Calculated properties

With DFT (PBE), we obtain for a (100)-oriented SrCa2MgPb2 surface [#31] (film thickness 5.1 Å) a mean nearest-neighbour distance of 3.032 Å, a distance between the top and bottom atomic planes of the slab of 2.884 Å and a closest atom–atom distance of 2.852 Å.
With DFT (PBE), we obtain for a (10-10)-oriented GaN surface (film thickness 8.4 Å) a mean nearest-neighbour distance of 1.893 Å, a distance between the top and bottom atomic planes of the slab of 6.479 Å and a closest atom–atom distance of 1.830 Å.
Calculations on the (110) surface of HfTi2N3 [I4/mmm] (4.3 Å film) with DFT (PBEsol) yield a mean nearest-neighbour distance of 2.076 Å, a distance between the top and bottom atomic planes of the slab of 2.277 Å and a closest atom–atom distance of 2.061 Å.
With DFT (r2SCAN), we obtain for a (11-20)-oriented Sn2Si3C2Ge3 surface [#160] (film thickness 7.5 Å) a mean nearest-neighbour distance of 2.135 Å, a distance between the top and bottom atomic planes of the slab of 7.471 Å and a closest atom–atom distance of 1.781 Å.